With DFT-PBEsol, we obtain for Y2HfTiZn12 (P-6m2) a density of states within about 0.4 eV of the Fermi level of 0.461 states/eV per atom.
Calculations on In2Al4N3As3 (P3m1) ([0001]–[1-100] shear strain: +3%) with DFT-r2SCAN yield a density of states within about 0.4 eV of the Fermi level of 0.069 states/eV per atom, an energy relative to the unstrained cell of 1.803 meV/atom and a shear stress of 1.086 GPa.
With r²SCAN+rVV10, we obtain for NbHfPt2Se8 (C2/m) (using the NbHfPt2S8 cell parameters) a density of states within about 0.4 eV of the Fermi level of 0.273 states/eV per atom.
Calculations on NbPtS2TeSe (P1) with rev-vdW-DF2 yield a density of states within about 0.4 eV of the Fermi level of 0.531 states/eV per atom and an energy relative to the P1 order with 80% unlike pairs of 19.76 meV/atom.
Calculations on Sn2BiPSe5 (Cmc21) with DFT-PBEsol yield a density of states within about 0.4 eV of the Fermi level of 0.227 states/eV per atom.
Calculations on Fe5PdPt6 (Immm) with DFT-PBEsol yield a density of states within about 0.4 eV of the Fermi level of 0.827 states/eV per atom, a spin polarisation near the Fermi level of -29.53 % and a largest spin moment on one atom of 3.037 μB.
With DFT-r2SCAN, we obtain for Hf3Zr2TiCu6 (Cmm2) (using the Hf3Zr2TiAg6 cell parameters) a density of states within about 0.4 eV of the Fermi level of 0.613 states/eV per atom.
With r²SCAN+D3(BJ), we obtain for WHfS2Te2 (P-3m1) (under biaxial strain of -0.5% in the (0001) plane) a density of states within about 0.4 eV of the Fermi level of 0.440 states/eV per atom, an energy relative to the unstrained cell of 0.812 meV/atom and a mean in-plane stress, positive in tension of -1.041 GPa.
Calculations on NbZr3Se5Te3 (P3m1) (using the NbMo3Se5Te3 cell parameters) with DFT-PBEsol yield a density of states within about 0.4 eV of the Fermi level of 0.746 states/eV per atom.
Calculations on Ti6Nb3FeCo2 (Cmmm) with DFT-PBEsol yield a density of states within about 0.4 eV of the Fermi level of 0.966 states/eV per atom, a spin polarisation near the Fermi level of 1.24 % and a largest spin moment on one atom of 0.527 μB.
With WC, we obtain for zinc-blende titanium(III) nitride a density of states within about 0.4 eV of the Fermi level of 0.469 states/eV per atom.
With LAK, we obtain for WMnFeGa (P4222) (under an applied pressure of 10 GPa) a density of states within about 0.4 eV of the Fermi level of 0.298 states/eV per atom.
Calculations on Nb5Ir7 (Pmm2) (+2.4% uniaxial strain along [010], other dimensions held) with DFT-PBEsol yield a density of states within about 0.4 eV of the Fermi level of 0.829 states/eV per atom, an energy relative to the unstrained cell of 12.63 meV/atom and a uniaxial stress, positive in tension of 11.02 GPa.
With DFT-r2SCAN, we obtain for Y2FeCoGe4 (C2) (under biaxial strain of +2.25% in the (001) plane) a density of states within about 0.4 eV of the Fermi level of 0.674 states/eV per atom, an energy relative to the unstrained cell of 8.401 meV/atom and a mean in-plane stress, positive in tension of 3.480 GPa.
Calculations on Sb6GaP4As3 (R3m) (on the lattice of In6GaP4As3) with DFT-r2SCAN yield a density of states within about 0.4 eV of the Fermi level of 0.466 states/eV per atom.
With optB88-vdW, we obtain for WNi2Si3 (Pmc21) (+1.5% equibiaxial strain in (100), other strain components zero) a density of states within about 0.4 eV of the Fermi level of 0.275 states/eV per atom.
Calculations on Ta10Si6C (P-31m) with vdW-DF-cx yield a density of states within about 0.4 eV of the Fermi level of 0.419 states/eV per atom.
Calculations on Y3Pd4As4 (Immm) (using the Y3Co4As4 cell parameters) with HISS yield a density of states within about 0.4 eV of the Fermi level of 0.257 states/eV per atom.
With DFT-r2SCAN, we obtain for Ti6NbAl5 (P2/m) (under an applied pressure of 8 GPa) a density of states within about 0.4 eV of the Fermi level of 0.722 states/eV per atom.
Calculations on Ca2FeO3Br (P4/nmm) with DFT (LDA) (remark: not the ground state) yield a density of states within about 0.4 eV of the Fermi level of 0.342 states/eV per atom, a spin polarisation near the Fermi level of -72.83 % and a largest spin moment on one atom of 3.639 μB.
With DFT-r2SCAN, we obtain for W2RuPt9 (P4/mmm) a density of states within about 0.4 eV of the Fermi level of 1.110 states/eV per atom, a shear modulus (Hill average) of 101.4 GPa, a Young's modulus (Hill average) of 272.0 GPa, an elastic constant C11 of 381.6 GPa, an elastic constant C12 of 238.9 GPa and an elastic constant C13 of 239.9 GPa.
Calculations on Si3GeSn2 (P3m1) (under biaxial strain of -2% in the (0001) plane) with DFT-r2SCAN yield a density of states within about 0.4 eV of the Fermi level of 0.159 states/eV per atom, an energy relative to the unstrained cell of 10.08 meV/atom and a mean in-plane stress, positive in tension of -3.274 GPa.
Calculations on MgZnCu2N (P4/mmm) with vdW-DF-cx yield a density of states within about 0.4 eV of the Fermi level of 0.334 states/eV per atom.
With DFT (LDA), we obtain for Ti4Ni4GeSi3 (Pm) a density of states within about 0.4 eV of the Fermi level of 0.536 states/eV per atom.